First-principles data

Task: estimate the r2SCAN+D3(BJ)-ATM result for Hf3C2O (space group P-3m1).
Answer: formation enthalpy -1.71 eV/atom